{"compound": "KAgO2", "space_group": "Pmmm", "system": "neutral Ag vacancy, 32-atom cell, from the pure elements", "method": "SevenNet-l3i5 (machine-learned potential)", "E_form [eV]": 2.79}
{"compound": "SnGe4O9", "space_group": "C2, #5", "system": "neutral copper interstitial defect, 28-atom supercell, referenced to the pure elements", "method": "PET-OMat-S (machine-learned potential)", "E_form [eV]": 1.41}
{"compound": "Co9B2Si4", "space_group": "I-42m", "system": "neutral Si vacancy, 30-atom cell, from the pure elements", "method": "PET-OMat-S (machine-learned potential)", "E_form [eV]": 2.95}
{"compound": "Ta2W3S9Se", "space_group": "R3m, #160", "system": "neutral tungsten vacancy (site 2 of 3), 45-atom supercell, referenced to the pure elements", "method": "BEEF-vdW", "remark": "doubtful: it includes the strain energy of another functional's geometry", "E_form [eV]": 5.22}